Q: What does PBEsol give for a neutral C_i center in RhU2Si3 [No. 191] (36-atom cell)?
A: The average DOS within approximately ±0.4 eV of the Fermi level is 1.772 states/eV per atom, the spin polarization near the Fermi level is 47.79 %, the total spin magnetic moment of the cell is 20.64 μ_B and the maximum spin magnetic moment on a single atom is 1.693 μ_B.

Task: estimate the HISS result for an Ir_Co center in CoRu3Y2Si4 [No. 115] (1 in 4).
Answer: average DOS within approximately ±0.4 eV of the Fermi level 0.290 states/eV per atom

Q: What does PBEsol give for CuAu3Mg2 [No. 65] (remark: doubtful)?
A: The average DOS within approximately ±0.4 eV of the Fermi level is 0.267 states/eV per atom.

Q: What does vdW-DF3-opt2 give for As substituting for Si (3-fold site) in Hf3Ni2Si4 [C2/m] (1 in 12)?
A: The average DOS within approximately ±0.4 eV of the Fermi level is 0.388 states/eV per atom.

Q: What does SOGGA11 give for a Ca_Yb center in Cu4PdYb [No. 216] (1 in 4)?
A: The average DOS within approximately ±0.4 eV of the Fermi level is 0.324 states/eV per atom.

Q: What does r2SCAN give for a Cu_Si center in triiron silicide [No. 225] (12.5% Cu)?
A: The average DOS within approximately ±0.4 eV of the Fermi level is 0.734 states/eV per atom, the spin polarization near the Fermi level is -40.60 %, the total spin magnetic moment of the cell is 51.21 μ_B and the maximum spin magnetic moment on a single atom is 2.546 μ_B.

Q: What does LDA give for NiSi [Pmmn]?
A: The average DOS within approximately ±0.4 eV of the Fermi level is 0.282 states/eV per atom.

Task: estimate the HSE06 result for a neutral V_Se center in SnLaSe [No. 139] (30-atom cell).
Answer: average DOS within approximately ±0.4 eV of the Fermi level 0.357 states/eV per atom

Task: estimate the r2SCAN result for a neutral Ru vacancy in SrRuSi3 [I4mm] (25-atom cell).
Answer: average DOS within approximately ±0.4 eV of the Fermi level 0.381 states/eV per atom

Task: estimate the LDA result for a neutral Pd_Zn center in Zn2CuPd [No. 225] (32-atom cell).
Answer: average DOS within approximately ±0.4 eV of the Fermi level 0.336 states/eV per atom

Q: What does PBEsol give for NiVGe [No. 62]?
A: The average DOS within approximately ±0.4 eV of the Fermi level is 0.892 states/eV per atom.

Q: What does r2SCAN+SOC give for a neutral Ir_Ru center in SnIrRuTi [No. 119] (32-atom cell)?
A: The average DOS within approximately ±0.4 eV of the Fermi level is 0.335 states/eV per atom.

Task: estimate the HSE06 result for TiNi4P2 [P42/mnm].
Answer: average DOS within approximately ±0.4 eV of the Fermi level 0.530 states/eV per atom

Task: estimate the PBEsol result for MnTi3C2As2 [P3m1].
Answer: average DOS within approximately ±0.4 eV of the Fermi level 0.461 states/eV per atom, spin polarization near the Fermi level 4.48 % and maximum spin magnetic moment on a single atom 1.533 μ_B

Q: What does HSE06 give for CrMo3Nb4 [No. 123]?
A: The average DOS within approximately ±0.4 eV of the Fermi level is 0.643 states/eV per atom.

Q: What does PBEsol give for Cu2AgCd3Mg2 [No. 21]?
A: The average DOS within approximately ±0.4 eV of the Fermi level is 0.260 states/eV per atom.

Q: What does SG4 give for a neutral V_Co center in Al4CoRhRu2 [No. 166] (32-atom cell)?
A: The average DOS within approximately ±0.4 eV of the Fermi level is 0.505 states/eV per atom.

Task: estimate the LDA result for a Zn_Ni center in InCuNi4 [No. 216] (1 in 16) (remark: not the ground state; doubtful).
Answer: average DOS within approximately ±0.4 eV of the Fermi level 0.985 states/eV per atom

Q: What does LAK give for Al16Rh7Ti6 [No. 225]?
A: The average DOS within approximately ±0.4 eV of the Fermi level is 0.525 states/eV per atom.

Task: estimate the PBEsol result for Si substituting for Ga (site 1 of 3) in Sc4Ga3Ge [Pmm2] (1 in 12).
Answer: average DOS within approximately ±0.4 eV of the Fermi level 0.714 states/eV per atom

Task: estimate the r2SCAN result for AuPd5Sr8 [No. 82].
Answer: average DOS within approximately ±0.4 eV of the Fermi level 0.465 states/eV per atom

Task: estimate the MS1 result for an In_V center (6-fold site) in V3B2 [No. 127] (1 in 18).
Answer: average DOS within approximately ±0.4 eV of the Fermi level 0.412 states/eV per atom

Task: estimate the AM05 result for a Cl_S center in WC-type hafnium monosulfide [No. 187] (1 in 18).
Answer: average DOS within approximately ±0.4 eV of the Fermi level 0.259 states/eV per atom

Q: What does MS-B86bl give for ordered W0.75Mo0.25 [No. 225] (remark: doubtful)?
A: The average DOS within approximately ±0.4 eV of the Fermi level is 0.555 states/eV per atom.

Task: estimate the HSE12s result for a neutral Ti_In center in In3Rh2Ti3 [No. 189] (24-atom cell).
Answer: average DOS within approximately ±0.4 eV of the Fermi level 0.516 states/eV per atom

Q: What does r2SCAN give for Pt substituting for Ni in Mg5Ni [P-62m] (1 in 6)?
A: The average DOS within approximately ±0.4 eV of the Fermi level is 0.411 states/eV per atom.

Task: estimate the PBEsol result for Ni substituting for Zn (site 2 of 2) in MgRh4Zn2Ge [P4/mmm] (1 in 8).
Answer: average DOS within approximately ±0.4 eV of the Fermi level 0.462 states/eV per atom, spin polarization near the Fermi level -8.44 %, total spin magnetic moment of the cell 0.856 μ_B and maximum spin magnetic moment on a single atom 0.492 μ_B

Q: What does TM give for Al4Ni5Zr [No. 123]?
A: The average DOS within approximately ±0.4 eV of the Fermi level is 0.578 states/eV per atom.

Task: estimate the r2SCAN+rVV10+SOC result for ordered Zr0.5Ti0.5Te2 [No. 10].
Answer: average DOS within approximately ±0.4 eV of the Fermi level 0.404 states/eV per atom

Task: estimate the r2SCAN+SOC result for a neutral S_W center in ordered TaW0.5Mo0.5S4 [No. 156] (48-atom cell).
Answer: average DOS within approximately ±0.4 eV of the Fermi level 0.386 states/eV per atom

Task: estimate the HSE06 result for a neutral Ag-on-Bi antisite in La2AgBi [P4/mmm] (32-atom cell).
Answer: average DOS within approximately ±0.4 eV of the Fermi level 0.756 states/eV per atom

Task: estimate the optPBE-vdW result for a Cd_Ga center in GaMgBa [No. 129] (1 in 8).
Answer: average DOS within approximately ±0.4 eV of the Fermi level 0.764 states/eV per atom